r2SCAN meta-GGA gives a (1 0 1)-oriented Pt4Ho5 surface (space group #62) a surface energy of 1.20 J/m2.
r2SCAN meta-GGA predicts that a (2 0 -1)-oriented SnRu6Ta5 surface (space group #10) has a surface energy of 2.04 J/m2.